First-principles data

With r2SCAN, we obtain for Ag1 Mn2 Pt1 (#123) a mass per unit volume of 11.05 g/cc, a signed distance to the hull of all other phases (positive above) of 39 meV per atom, an atomisation energy per atom of 4.14 eV/atom and a density of states at the Fermi level of 0.16 per eV per atom. Calculations on LiCuAl2S4 (Cmc21) with r2SCAN yield a volume of 19 A^3/atom. With PBEsol, we obtain for Ca12Si3O16(OH)4 (P4/n) a formation energy of -2.8 eV/atom. With r2SCAN+rVV10, we obtain for Zn5P2Se2 (P-4m2) a volume of 20 A^3/atom. Calculations on Ba1 H1 Lu1 O2 (#123) with DD-r2SCANH with spin-orbit coupling yield a computed E_g of 4.6 eV. Calculations on Al1 Fe2 V1 (#160) with r2SCAN, harmonic yield a r2SCAN-calculated lowest optical vibrational frequency at Γ (minus sign for imaginary modes) of 95 cm⁻¹, a highest Γ-point phonon frequency without LO-TO splitting (r2SCAN) of 418 cm⁻¹, a DFT (r2SCAN) frequency of the lowest-lying period-doubling lattice mode (imaginary taken as negative) of 48 cm⁻¹, a largest imaginary phonon frequency (r2SCAN, given as negative, 0 if none) of 0 cm⁻¹, a highest r2SCAN phonon frequency of 442 cm⁻¹ and an average phonon frequency ⟨ω⟩ calculated with r2SCAN of 289 cm⁻¹. With r2SCAN, we obtain for Ca1 F6 Hg1 Rb2 (#11) a mass per unit volume of 4.87 g/cc, a signed distance to the hull of all other phases (positive above) of 2 meV per atom and an atomisation energy per atom of 3.88 eV/atom. Calculations on La2 Na1 Pa1 Th2 (#164) with r2SCAN yield a bulk modulus B_0 of 33 GPa. With r2SCAN+rVV10, we obtain for Cl8 In2 Mg3 (#186) an elongation ratio of the Wulff shape of 1 and an energy of formation of a 5 nm nanocrystal of -1.768 eV/atom. With r2SCAN, we obtain for Co1 Ge4 Tc3 (#146) a mass per unit volume of 9.49 g/cc, a signed distance to the hull of all other phases (positive above) of 57 meV per atom, an atomisation energy per atom of 4.99 eV/atom and a density of states at the Fermi level of 0.54 per eV per atom. With HSE06, we obtain for O6 Rb1 Ta1 Te1 (#74) a volume of 15 A^3/atom. Calculations on Mg2RhCuSb2 (P-4m2) with r2SCAN yield a formation energy of -0.5 eV/atom.